| compound | symmetry | theory | result |
|---|---|---|---|
| CeFeI6 | P-31m | r2SCAN+U+rVV10 | occupied I 5p band center relative to the valence band maximum -1.59 eV |
| BiCo2GaS6 | P21/m | r2SCAN | occupied Ga 4s band center relative to the valence band maximum -8.06 eV; number of 4p electrons per gallium atom in filled states 1.7; number of 3p electrons per sulfur atom in filled states 4.5; occupied S 3p band center relative to the valence band maximum -3.53 eV |
| Rb2TeS2 | Cmc21 | r2SCAN+rVV10 | occupied S 3p band center relative to the valence band maximum -2.17 eV |
| BiCuSe2 | Pnma | r2SCAN+rVV10 | occupied Se 4p band center relative to the valence band maximum -3.39 eV |
| zinc indium telluride (ZnIn2Te4) | I-42m | r2SCAN+rVV10 | occupied Te 5s band center relative to the valence band maximum -10.82 eV; number of 5p electrons per tellurium atom in filled states 4.5; occupied Te 5p band center relative to the valence band maximum -2.22 eV |
| CdNpBr6 | C2/m | r2SCAN+rVV10 | occupied Br 4p band center relative to the valence band maximum -1.68 eV |
| Y2H2BrCl3 | P3m1 | r2SCAN+rVV10 | occupied Cl 3p band center relative to the valence band maximum -2.51 eV |
| NaIn2CrCl6 | P21/c | r2SCAN+U+rVV10 | occupied Cl 3p band center relative to the valence band maximum -2.75 eV |
| KCuZrSe3 | Cmcm | r2SCAN | occupied Se 4p band center relative to the valence band maximum -3.20 eV |
| Ag2Al2Te3Se | C2 | r2SCAN+rVV10 | occupied Te 5p band center relative to the valence band maximum -2.55 eV; number of 4p electrons per selenium atom in filled states 4.7; occupied Se 4p band center relative to the valence band maximum -3.26 eV |
| TiTeSe4 | Imma | r2SCAN+rVV10 | occupied Se 4p band center relative to the valence band maximum -2.97 eV |
| Bi3IrS6 | P21/m | r2SCAN+rVV10 | occupied S 3p band center relative to the valence band maximum -3.24 eV |
| Na3Ca2PaTe6 | C2/m | r2SCAN+rVV10 | occupied Te 5p band center relative to the valence band maximum -1.25 eV |
| Ag2MgGeSe4 | I-4 | r2SCAN+rVV10 | occupied Se 4p band center relative to the valence band maximum -2.72 eV |
| K2LaNb6Cl18 | R-3 | r2SCAN | occupied Nb 4d band center relative to the valence band maximum -3.58 eV; number of 3p electrons per chlorine atom in filled states 5.4; occupied Cl 3p band center relative to the valence band maximum -5.20 eV |
| ZnScCrS4 | Imma | r2SCAN | occupied S 3p band center relative to the valence band maximum -2.57 eV |